Relaxed structures from a DFT study of the reaction O-AlMeCl* + O3 → O-AlCl(CH2-OOOH)* (oxidant's insertion; following O-H* + AlMe2Cl → O-AlMeCl* + CH4; the grafted Al is bonded to one O and one OH of the surface) on α-cristobalite SiO2(101) with 4.9 single silanols per nm²

They can include metastable forms and reference structures, such as a clean host or a free molecule. Learned potentials proposed many of the starting structures, and made any amorphous part.

A slab (AlCClH18O67Si32), relaxed in r2SCAN+rVV10 with the first 40 atoms held:
120
Lattice="12.8567 0 0 -2.0524 12.6918 0 0 0 25" pbc="T T F"
H 7.08 2.814 6
H 3.353 5.987 6
H -0.375 9.16 6
H 8.755 12.333 6
H 1.73 0.184 6.474
H 10.859 3.357 6.474
H 7.132 6.53 6.474
H 3.405 9.703 6.474
O 5.86 1.102 7.332
O 2.133 4.275 7.332
O 11.262 7.448 7.332
O 7.535 10.621 7.332
Si 6.589 2.542 7.355
Si 2.862 5.715 7.355
Si -0.866 8.888 7.355
Si 8.264 12.061 7.355
Si 2.254 0.294 7.843
O 9.266 0.518 7.774
Si 11.383 3.467 7.843
O 5.539 3.691 7.774
Si 7.656 6.64 7.843
O 1.812 6.864 7.774
Si 3.929 9.813 7.843
O 10.942 10.037 7.774
O 0 2.816 7.898
O 9.129 5.989 7.898
O 5.402 9.162 7.898
O 1.675 12.335 7.898
Si 5.232 0.017 8.345
O 2.383 1.84 8.29
Si 1.505 3.19 8.345
O 11.512 5.013 8.29
Si 10.634 6.363 8.345
O 7.785 8.186 8.29
Si 6.907 9.536 8.345
O 4.058 11.358 8.29
O 7.806 2.577 8.414
O 4.078 5.75 8.414
O 0.351 8.923 8.414
O 9.48 12.096 8.414
Si 5.378 4.895 8.849
Si 10.775 11.241 8.844
Si 9.102 1.717 8.851
O 10.407 2.67 8.864
O 6.682 5.846 8.867
Si 1.648 8.069 8.862
O 2.958 9.013 8.863
O -0.772 12.189 8.866
O 5.313 0.649 9.824
O 10.649 6.989 9.833
O 6.945 10.154 9.832
O 1.56 3.78 9.851
O 8.874 1.13 10.335
O 10.524 10.681 10.334
O 5.176 4.33 10.352
O 1.432 7.557 10.383
O 1.891 11.534 11.139
Si 4.667 0.281 11.247
O 0.063 2.098 11.215
Si 0.894 3.48 11.288
O 9.272 5.286 11.275
Si 10.033 6.715 11.3
O 5.549 8.452 11.274
Si 6.33 9.873 11.292
O 3.57 1.434 11.581
O -0.069 4.709 11.666
O 9.011 7.901 11.689
O 5.297 11.06 11.651
Si 11.087 10.847 11.837
Si 9.4 1.298 11.857
Si 5.694 4.493 11.876
Si 1.934 7.707 11.92
O -0.293 10.215 11.921
O 10.863 0.637 12.003
O 7.166 3.878 12.063
O 3.416 7.089 12.053
Si 12.38 1.062 12.35
O 9.544 2.856 12.254
Si 1.212 10.645 12.327
O -1.646 12.396 12.296
O 5.788 0.337 12.408
O 2.056 3.379 12.433
Si 8.71 4.234 12.378
O 5.741 6.028 12.358
O 11.228 6.714 12.387
Si 4.954 7.439 12.396
O 2.019 9.242 12.437
O 7.5 9.892 12.401
Si 3.435 2.596 12.672
O 8.369 0.529 12.834
O 4.666 3.617 12.794
Si -0.327 5.848 12.789
Si 8.826 9.06 12.813
O 10.109 10.045 12.837
Si 5.075 12.188 12.789
O 0.936 6.856 12.87
O 1.253 11.525 13.658
O 12.524 1.797 13.785
O 8.815 4.86 13.867
O 5.192 8.057 13.878
H 4.975 8.983 14.048
O 3.416 1.776 14.148
H 9.692 5.044 14.223
O -0.653 5.138 14.213
O 4.877 11.392 14.186
H -0.433 4.202 14.295
O 8.706 8.463 14.309
H 0.228 1.353 14.456
H 7.911 7.967 14.523
H -1.095 10.246 14.714
H 3.972 2.198 14.82
H 4.352 11.806 14.885
Al 1.027 12.648 14.922
O 1.485 0.62 15.416
H 0.289 9.405 15.486
C -0.563 10.067 15.645
O 0.02 11.282 16.145
Cl 4.781 0.172 16.224
O -1.052 12.279 16.276
H -1.226 9.657 16.404

A slab (AlCClH18O67Si32), relaxed in r2SCAN+rVV10 with the first 40 atoms held:
120
Lattice="12.8567 0 0 -2.0524 12.6918 0 0 0 25" pbc="T T F"
H 7.08 2.814 6
H 3.353 5.987 6
H -0.375 9.16 6
H 8.755 12.333 6
H 1.73 0.184 6.474
H 10.859 3.357 6.474
H 7.132 6.53 6.474
H 3.405 9.703 6.474
O 5.86 1.102 7.332
O 2.133 4.275 7.332
O 11.262 7.448 7.332
O 7.535 10.621 7.332
Si 6.589 2.542 7.355
Si 2.862 5.715 7.355
Si -0.866 8.888 7.355
Si 8.264 12.061 7.355
Si 2.254 0.294 7.843
O 9.266 0.518 7.774
Si 11.383 3.467 7.843
O 5.539 3.691 7.774
Si 7.656 6.64 7.843
O 1.812 6.864 7.774
Si 3.929 9.813 7.843
O 10.942 10.037 7.774
O 0 2.816 7.898
O 9.129 5.989 7.898
O 5.402 9.162 7.898
O 1.675 12.335 7.898
Si 5.232 0.017 8.345
O 2.383 1.84 8.29
Si 1.505 3.19 8.345
O 11.512 5.013 8.29
Si 10.634 6.363 8.345
O 7.785 8.186 8.29
Si 6.907 9.536 8.345
O 4.058 11.358 8.29
O 7.806 2.577 8.414
O 4.078 5.75 8.414
O 0.351 8.923 8.414
O 9.48 12.096 8.414
Si 5.379 4.896 8.847
Si 10.773 11.238 8.846
Si 9.102 1.716 8.851
O 10.408 2.67 8.864
O 6.682 5.846 8.867
Si 1.648 8.069 8.863
O 2.959 9.013 8.862
O -0.773 12.188 8.866
O 5.317 0.653 9.823
O 10.65 6.989 9.832
O 6.944 10.159 9.83
O 1.559 3.773 9.856
O 8.873 1.13 10.335
O 5.179 4.331 10.35
O 10.513 10.667 10.329
O 1.437 7.561 10.385
O 1.89 11.533 11.119
Si 4.666 0.278 11.242
O 0.055 2.103 11.231
Si 0.893 3.48 11.296
O 9.286 5.283 11.278
Si 10.038 6.717 11.301
O 5.554 8.455 11.272
Si 6.335 9.876 11.292
O 3.574 1.436 11.58
O -0.06 4.714 11.677
O 9.011 7.897 11.688
O 5.298 11.059 11.657
Si 11.085 10.826 11.831
Si 9.401 1.295 11.856
Si 5.707 4.5 11.869
Si 1.939 7.715 11.923
O -0.293 10.194 11.887
O 10.861 0.626 11.999
O 7.175 3.879 12.055
O 3.422 7.097 12.056
Si 12.381 1.041 12.345
O 9.551 2.851 12.256
Si 1.201 10.643 12.302
O -1.641 12.381 12.268
O 5.781 0.331 12.411
O 2.06 3.373 12.44
Si 8.72 4.232 12.379
O 5.751 6.033 12.352
O 11.235 6.72 12.386
Si 4.961 7.443 12.395
O 2.025 9.252 12.436
O 7.506 9.896 12.398
Si 3.448 2.607 12.662
O 8.364 0.533 12.834
O 4.678 3.625 12.789
Si -0.321 5.859 12.796
Si 8.827 9.054 12.817
O 10.114 10.032 12.841
Si 5.073 12.188 12.79
O 0.945 6.861 12.872
O 1.219 11.56 13.612
O 12.549 1.731 13.801
O 8.811 4.853 13.87
O 5.203 8.058 13.878
H 4.982 8.982 14.052
O 3.469 1.795 14.153
H 9.679 5.065 14.23
O -0.651 5.152 14.22
O 4.874 11.398 14.191
H -0.417 4.222 14.317
O 8.685 8.451 14.306
H 0.212 1.199 14.443
H 7.87 7.987 14.519
Al 3.054 0.007 14.849
H 4.111 2.177 14.77
H 4.349 11.803 14.893
O 1.429 0.396 15.422
H -0.799 10.237 15.462
H 0.967 9.773 15.845
C 0.074 10.329 16.092
Cl 4.646 0.085 16.284
O 1.576 1.695 16.379
O 0.558 1.879 17.021
H -0.034 10.752 17.079

A slab (AlCClH18O67Si32), relaxed in r2SCAN+rVV10 with the first 40 atoms held:
120
Lattice="12.8567 0 0 -2.0524 12.6918 0 0 0 25" pbc="T T F"
H 7.08 2.814 6
H 3.353 5.987 6
H -0.375 9.16 6
H 8.755 12.333 6
H 1.73 0.184 6.474
H 10.859 3.357 6.474
H 7.132 6.53 6.474
H 3.405 9.703 6.474
O 5.86 1.102 7.332
O 2.133 4.275 7.332
O 11.262 7.448 7.332
O 7.535 10.621 7.332
Si 6.589 2.542 7.355
Si 2.862 5.715 7.355
Si -0.866 8.888 7.355
Si 8.264 12.061 7.355
Si 2.254 0.294 7.843
O 9.266 0.518 7.774
Si 11.383 3.467 7.843
O 5.539 3.691 7.774
Si 7.656 6.64 7.843
O 1.812 6.864 7.774
Si 3.929 9.813 7.843
O 10.942 10.037 7.774
O 0 2.816 7.898
O 9.129 5.989 7.898
O 5.402 9.162 7.898
O 1.675 12.335 7.898
Si 5.232 0.017 8.345
O 2.383 1.84 8.29
Si 1.505 3.19 8.345
O 11.512 5.013 8.29
Si 10.634 6.363 8.345
O 7.785 8.186 8.29
Si 6.907 9.536 8.345
O 4.058 11.358 8.29
O 7.806 2.577 8.414
O 4.078 5.75 8.414
O 0.351 8.923 8.414
O 9.48 12.096 8.414
Si 9.106 1.718 8.856
O 10.407 2.675 8.864
Si 5.378 4.894 8.853
O 6.68 5.849 8.863
Si 1.651 8.065 8.855
O 2.952 9.021 8.863
Si 10.777 11.237 8.852
O -0.775 12.191 8.864
O 5.227 0.643 9.837
O 1.516 3.836 9.82
O 10.654 7.009 9.822
O 6.951 10.187 9.814
O 10.556 10.661 10.344
O 8.924 1.151 10.36
O 5.195 4.332 10.358
O 1.474 7.484 10.353
O 0.066 2.174 11.249
O 9.199 5.349 11.239
O 5.439 8.549 11.206
Si 6.247 9.954 11.236
Si 4.567 0.434 11.298
Si 0.841 3.598 11.26
Si 9.978 6.769 11.261
O 1.69 11.733 11.294
O 5.24 11.177 11.533
O 3.596 1.676 11.649
O -0.18 4.807 11.588
O 8.953 7.974 11.587
Si 9.387 1.362 11.9
Si 5.665 4.571 11.89
Si 1.925 7.718 11.892
Si 11.041 10.862 11.876
O -0.353 10.225 12.086
O 10.86 0.763 12.163
O 7.129 3.957 12.159
O 5.789 6.144 12.242
O 3.402 7.126 12.174
O 2.03 9.285 12.247
O 9.492 2.929 12.276
O -1.684 12.428 12.25
O 5.743 0.425 12.414
Si 12.414 1.125 12.386
O 2.002 3.639 12.381
Si 8.681 4.318 12.387
O 11.134 6.797 12.392
Si 4.95 7.515 12.361
O 7.39 9.958 12.382
Si 1.175 10.652 12.395
Si -0.401 5.929 12.739
Si 8.714 9.096 12.733
Si 5.019 12.254 12.726
O 8.33 0.571 12.839
Si 3.337 2.816 12.775
O 0.872 6.921 12.83
O 9.982 10.091 12.831
O 4.604 3.82 12.85
O -0.192 1.796 13.849
O 8.922 5.013 13.843
O 5.228 8.229 13.81
O 1.38 11.272 13.852
H 4.947 10.463 14.022
H 6.156 8.198 14.094
O 8.339 8.364 14.143
O 4.771 11.412 14.108
H 0.718 1.767 14.176
O 2.955 2.182 14.217
H 9.83 4.972 14.174
O -0.755 5.206 14.155
H -0.348 4.352 14.337
H 8.726 7.497 14.308
H 3.613 1.704 14.741
Al 2.057 11.285 15.394
O 3.172 9.735 15.644
O 1.839 9.17 16.149
Cl 4.811 0.428 16.165
H 4.969 10.261 16.395
C 4.117 9.668 16.728
O 1.213 10.335 16.659
H 4.393 8.627 16.87
H 3.677 10.106 17.623

A slab (AlCClH18O67Si32), relaxed in r2SCAN+rVV10 with the first 40 atoms held:
120
Lattice="12.8567 0 0 -2.0524 12.6918 0 0 0 25" pbc="T T F"
H 7.08 2.814 6
H 3.353 5.987 6
H -0.375 9.16 6
H 8.755 12.333 6
H 1.73 0.184 6.474
H 10.859 3.357 6.474
H 7.132 6.53 6.474
H 3.405 9.703 6.474
O 5.86 1.102 7.332
O 2.133 4.275 7.332
O 11.262 7.448 7.332
O 7.535 10.621 7.332
Si 6.589 2.542 7.355
Si 2.862 5.715 7.355
Si -0.866 8.888 7.355
Si 8.264 12.061 7.355
Si 2.254 0.294 7.843
O 9.266 0.518 7.774
Si 11.383 3.467 7.843
O 5.539 3.691 7.774
Si 7.656 6.64 7.843
O 1.812 6.864 7.774
Si 3.929 9.813 7.843
O 10.942 10.037 7.774
O 0 2.816 7.898
O 9.129 5.989 7.898
O 5.402 9.162 7.898
O 1.675 12.335 7.898
Si 5.232 0.017 8.345
O 2.383 1.84 8.29
Si 1.505 3.19 8.345
O 11.512 5.013 8.29
Si 10.634 6.363 8.345
O 7.785 8.186 8.29
Si 6.907 9.536 8.345
O 4.058 11.358 8.29
O 7.806 2.577 8.414
O 4.078 5.75 8.414
O 0.351 8.923 8.414
O 9.48 12.096 8.414
Si 9.107 1.72 8.853
O 10.407 2.677 8.865
Si 5.377 4.891 8.853
O 6.678 5.849 8.863
Si 1.649 8.063 8.85
O 2.952 9.02 8.863
Si 10.785 11.237 8.856
O -0.777 12.2 8.861
O 5.217 0.676 9.82
O 1.505 3.852 9.81
O 10.654 7.011 9.821
O 6.919 10.175 9.83
O 5.196 4.307 10.349
O 1.45 7.46 10.333
O 8.934 1.149 10.36
O 10.635 10.655 10.356
Si 0.822 3.643 11.25
O 9.16 5.39 11.244
Si 4.52 0.47 11.261
O 0.034 2.227 11.255
Si 9.966 6.794 11.257
O 5.432 8.564 11.276
Si 6.248 9.956 11.276
O 1.687 11.75 11.257
O 3.541 1.698 11.619
O -0.195 4.858 11.566
O 8.961 8.021 11.567
O 5.252 11.192 11.604
Si 9.407 1.398 11.891
Si 5.657 4.548 11.884
Si 1.921 7.713 11.862
Si -1.759 10.903 11.895
O 3.385 7.084 12.121
O 10.863 0.785 12.194
O 9.51 2.966 12.239
O 7.125 3.938 12.161
O 5.786 6.123 12.21
O 2.057 9.285 12.167
O -0.303 10.303 12.224
O -1.669 12.48 12.215
O 5.718 0.488 12.364
Si 12.422 1.164 12.394
O 1.989 3.697 12.361
Si 8.668 4.337 12.382
O 11.111 6.821 12.399
Si 4.924 7.476 12.377
O 7.407 9.981 12.409
Si 1.265 10.677 12.418
Si -0.413 5.964 12.734
Si 8.752 9.131 12.727
Si 4.999 12.359 12.682
O 8.327 0.628 12.839
Si 3.296 2.832 12.763
O 4.593 3.799 12.843
O 0.856 6.961 12.825
O 10.006 10.141 12.824
O 8.915 5.007 13.846
O 1.686 11.282 13.829
O -0.17 1.813 13.86
O 5.121 8.1 13.864
O -0.763 5.235 14.147
O 4.615 11.623 14.141
H 0.751 1.803 14.166
O 2.867 2.187 14.179
H 9.823 4.957 14.176
H 6.008 8.053 14.24
O 8.434 8.411 14.155
H 8.841 7.557 14.331
H -0.293 4.425 14.371
H 5.307 11.076 14.577
H 3.499 1.684 14.726
O 7.827 11.593 14.937
Al 2.907 11.42 15.044
H 3.506 9.027 15.71
O 6.399 10.161 15.685
O 7.579 10.648 15.718
Cl 4.831 0.662 16.004
C 3.197 9.93 16.243
H 2.265 9.696 16.766
H 3.944 10.131 17.015
